Simulation summary

one Y atom on free-standing graphene with a four-atom hole (one C and its three neighbours) whose 6 rim atoms each carry one H, where it lands / r2SCAN+rVV10 (remark: this method missed its lab check) / distance from the sheet's mid-plane: 0.15 Å
single Co atom on freestanding 1H-MoSe₂ monolayer with two adjacent Se column vacancies (four Se atoms missing), at the saddle point for penetration through the sheet / r2SCAN+rVV10 / distance from the sheet's mid-plane: 1.90 Å / QTAIM charge of Co: 0.33 e / m_Hirshfeld(Co): 1.76 μB / total magnetic moment: 3 μB / d_min(Co–Se): 2.23 Å / d_min(Co–Mo): 2.27 Å
one Cr atom on defect-free freestanding single-layer 1T-PtSe₂, in its most strongly bound position / r2SCAN+rVV10 / distance from the sheet's mid-plane: 0.48 Å / QTAIM charge of Cr: 1.23 e / m_Hirshfeld(Cr): 2.85 μB / total magnetic moment: 2 μB / d_min(Cr–Se): 2.39 Å / d_min(Cr–Pt): 2.44 Å
single Mo atom on suspended monolayer h-BN with a B monovacancy, 6% biaxial tension applied, at the saddle point for penetration through the sheet / r2SCAN+rVV10 / distance from the sheet's mid-plane: 0.00 Å / QTAIM charge of Mo: 1.53 e / m_Hirshfeld(Mo): 2.43 μB / total magnetic moment: 3 μB / d_min(Mo–N): 1.91 Å / structural deformation energy of the sheet: 0.50 eV